{"compound": "Au₄InSn₅", "space_group": "Immm, No. 71", "method": "DFT-r2SCAN", "L* value": 88, "a* (CIELAB colour)": 1, "color parameter b*": 4, "colour coordinate C* (CIELAB)": 4}
{"compound": "La₈Y₂Mg", "space_group": "C2/m, No. 12", "method": "DFT-r2SCAN", "L* value": 85, "a* (CIELAB colour)": 0.00, "color parameter b*": 0.00, "colour coordinate C* (CIELAB)": 0.00}
{"compound": "Nb4InSiC2", "space_group": "P-6m2", "method": "DFT-r2SCAN", "L* value": 76, "a* (CIELAB colour)": 0.00, "color parameter b*": 3, "colour coordinate C* (CIELAB)": 3}
{"compound": "NaCaRh4Ge4", "space_group": "P4/mmm", "method": "DFT-r2SCAN", "L* value": 75, "a* (CIELAB colour)": 2, "color parameter b*": 5, "colour coordinate C* (CIELAB)": 6}